DFT results

An O atom (bonded to 2 In and 1 Ga; 3.29 Å from the defect) at an O vacancy (charge 0; the missing O was bonded to 3 In and 1 Ga; nearest metals Ga at 1.6 Å, In at 2.1 Å, In at 2.6 Å, In at 2.6 Å and Ga at 3.6 Å) in a-In-Ga-O (cation ratio In:Ga = 1:1) was studied in HSE06 on r2SCAN geometries (remark: such values missed their lab check; a learned potential made the glass), where its quadrupole coupling C_Q of ¹⁷O equals 1.95 MHz.
Within r²SCAN, nitrogen replacing oxygen neighboring titanium replacing magnesium in MgO [Fm-3m] (lowest-energy configuration for each charge state) (remark: not checked against measurements) is found to have a relaxation volume (charge +1, Fermi level at the valence band top) of 2.9 Å³, a relaxation volume (charge +1, Fermi level at the conduction band bottom) of 12.7 Å³, a slope of the formation energy with tensile biaxial strain in the (001) plane (charge +1, Fermi level at the valence band top) of -42 meV/% and a slope of the formation energy with tensile strain under uniaxial stress along [110] (charge +1, Fermi level at the valence band top) of -20 meV/%.
The etch step F2(g) → F (on a further Si) + F (on the site's own Ge), with the surface's Si-Ge and Ge-Si parted, and Si-Ge formed (the first reaction of F2 near the Ge-Ge back bond of (*Ge)(*Si)(*SiH)GeH) on Si0.5Ge0.5(100)-2×1 with one H saturating the dangling bond of each dimer atom (at a site with one Ge that starts bonded to H at 1.54, Si at 2.40, Si at 2.46 and Ge at 2.44 Å, 1.22 nm² cell) was studied in r2SCAN+rVV10 (remark: one random arrangement of the alloy), where its zero-point correction to the reaction energy (from the separated reactants to the product) equals 0.04 eV.
A Zn atom (bonded to 4 O; 3.47 Å from the defect) at an O vacancy (charge +2; the missing O was bonded to 4 In; nearest metals In at 1.7 Å, In at 2.5 Å, In at 2.7 Å, In at 2.7 Å and Zn at 3.5 Å) in a-In-Zn-O (cation ratio In:Zn = 1:1) was studied in r²SCAN (remark: such values missed their lab check; a learned potential made the glass; the structure isn't a minimum in HSE06), where its quadrupole coupling C_Q of ⁶⁷Zn equals 14.0 MHz and its field-gradient asymmetry η equals 0.84.
Within HSE06-D3(BJ)//r2SCAN+rVV10, the reaction Si-H* + Cu(dmap)2 → Si-Cu(dmap)* + Hdmap (ligand exchange on a hydrogen-ended surface; dmap = 1-dimethylamino-2-propoxo) on Si(100)-2×1 with both atoms of every dimer capped by a single H (slab model with a 1.18 nm² lateral cell) (remark: not checked against measurements; a lower path may exist; crowded by its periodic images; the saddle may be that of another motion) is found to have an activation barrier (from the adsorbed state) of 0.42 eV, a transition-state energy (relative to the separated reactants) of -0.41 eV and a reverse barrier (from the adsorbed products) of 0.45 eV.
the reaction CH3CHC* → CH2CHC* + H* on Al-terminated Ni2Al3(10-11) was studied in rev-vdW-DF2 (remark: not checked against measurements), where its reaction energy (each species adsorbed separately) equals 0.05 eV.
Within HSE06 on r2SCAN+rVV10 geometries, Pca2₁ HfO2 with La on 3.12% and V on 3.12% of the cation sites (cell relaxed to zero stress, single Hf30LaVO64 SQS, all units switched together via the tetragonal structure) (remark: not checked against measurements; the tetragonal structure is distorted) is found to have a switching barrier of 43.1 meV per formula unit.
the hydrolytic cleavage of Si-O in Si(OH)3-OH facilitated by HF, in water (plus 3 explicit H2O, etchant conc. 1 M, proceeding associatively) was studied in ωB97M-V/SMD//B3LYP-D4 (remark: this method missed its lab check), where its gas-phase electronic part of the Gibbs energy barrier at 25 °C equals -3.7 kJ/mol, its continuum solvation part of the Gibbs energy barrier at 25 °C equals 13.6 kJ/mol, its zero-point part of the Gibbs energy barrier at 25 °C equals 15.7 kJ/mol, its thermal enthalpy part of the Gibbs energy barrier at 25 °C equals -5.1 kJ/mol and its entropic (-TΔS) part of the Gibbs energy barrier at 25 °C equals 62.5 kJ/mol.